DFT results

Crystal	Method	Remark	Result
F-43m GaAs(100) on P4mm BaTiO3(100), fit 2	r2SCAN+rVV10	-	work of separation 1.32 J m-2; smallest cross-interface atomic separation 1.86 Å; dipole potential step across the interface 0.152 eV
I4/m Ba2CaWO6(110) on Fm-3m SrS(100)	r2SCAN+rVV10	-	work of separation 1.34 J m-2; smallest cross-interface atomic separation 2.54 Å; dipole potential step across the interface -0.722 eV
MgNb2O6(110) [Pbcn]/Ba2ZrS4(001) [I4/mmm] junction	r2SCAN+rVV10	-	work of separation 0.992 J m-2; smallest cross-interface atomic separation 2.39 Å; dipole potential step across the interface 1.46 eV
Ru(0001) deposited on HfO2(001) (baddeleyite type)	r2SCAN+rVV10	this method failed a lab check: a work of adhesion's change between two substrates	work of separation 1.64 J m-2; work of adhesion (limited to the metal's work of cohesion) 1.64 J m-2; contact angle 120 deg
CoPt(101) [P4/mmm]/CaAl4O7(100) [C2/c] junction	r2SCAN+rVV10	this method failed a lab check: work of separation	work of separation 0.869 J m-2
CaO(100) [Fm-3m]/BeTe(110) [F-43m] junction	r2SCAN+rVV10	-	work of separation 0.553 J m-2; smallest cross-interface atomic separation 1.51 Å; dipole potential step across the interface -2.07 eV
AgGaTe2(101) [I-42d]/ZnO(11-20) [P63mc] junction	r2SCAN+rVV10	-	work of separation 0.642 J m-2; smallest cross-interface atomic separation 1.92 Å; dipole potential step across the interface -0.378 eV
LaCu2(10-11) [P6/mmm]/Tl(10-11) [P63/mmc] junction	r2SCAN+rVV10	-	work of separation 1.53 J m-2; smallest cross-interface atomic separation 2.64 Å; ΔΦ (LaCu2 relative to Tl) -0.655 eV